First-principles data

K2Ni(O2)2 (Immm) by r2SCAN+U → computed minimum vertical gap between the valence and conduction bands 2.33 eV
GeTe (germanium telluride) (P2_13) by HSE06 → computed band gap 1.33 eV; vs lab value: GeTe (amorphous): optical gap 0.52 eV (298 K, photon energy where absorption coefficient is 100 cm-1)